Computed values

According to r2SCAN, MgNb2Ni3 (space group P4/mmm, no. 123) ((001) in-plane biaxial strain of -1.6%) has a cell length a of 2.721 Å, a cell parameter along the c axis of 11.09 Å, a density ρ of 7.811 g/cm^3, a ⟨dNN⟩ of 2.657 Å, a min. Ni–1NN distance of 2.636 Å and a longest Ni bond length in the first coordination shell of 2.721 Å.
According to HSE06+D3, Mg2Al2Te4Se (space group P-3m1, no. 164) has a cell length a of 4.130 Å, a cell parameter along the c axis of 17.29 Å, a density ρ of 4.500 g/cm^3, a ⟨dNN⟩ of 2.651 Å, a min. Se–1NN distance of 2.832 Å and a longest Se bond length in the first coordination shell of 2.832 Å.
At the r²SCAN+D3(BJ) level, InGa7Se6S2 (space group P3m1) (at 1.5 GPa) shows a cell length a of 3.713 Å, a cell parameter along the c axis of 31.20 Å, a density ρ of 5.087 g/cm^3, a ⟨dNN⟩ of 2.431 Å, a min. Ga–1NN distance of 2.362 Å and a longest Ga bond length in the first coordination shell of 2.588 Å.
At the r2SCAN level, V3Mo2 (space group R-3m, no. 166) (under 12 GPa) shows a cell length a of 4.177 Å, a cell parameter along the c axis of 13.35 Å, a density ρ of 8.513 g/cm^3, a ⟨dNN⟩ of 2.558 Å, a min. V–1NN distance of 2.553 Å and a longest V bond length in the first coordination shell of 3.001 Å.